RPBE+D3 gives the (001) face of orthorhombic CuAl4 [Immm, No. 71] (7.0 Å film) (remark: doubtful: it includes the strain energy of another functional's geometry) an E_surf of 1.2 J m⁻². PBEsol+D3 gives the (11-20) face of trigonal In2BAs3 [P3m1, No. 156] (6.0 Å film) (remark: doubtful: it includes the strain energy of another functional's geometry) an E_surf of 0.4 J m⁻². DFT (PBE) gives the (11-20) face of LiNbO3-type MgSiO3 (4.9 Å film) an E_surf of 1.0 J m⁻². PW91 predicts that the (110) face of tetragonal MoCrAl [I4mm, No. 107] (8.8 Å film) (remark: doubtful: it includes the strain energy of another functional's geometry) has an E_surf of 2.2 J m⁻². DFT (PBEsol) gives the (10-10) surface of ZnNiTe2 [P-3m1] (3.7 Å film) an E_surf of 0.5 J m⁻². DFT-LDA predicts that the (001) surface of Co2C [Pnnm] (4.2 Å film) has an E_surf of 3.5 J m⁻². r2SCAN meta-GGA gives the (100) face of tetragonal ThCu2Si2 [I4/mmm, No. 139] (6.1 Å film) an E_surf of 1.7 J m⁻². r2SCAN meta-GGA gives the (001) face of orthorhombic CaGe [Cmcm, No. 63] (11.8 Å film) an E_surf of 0.7 J m⁻².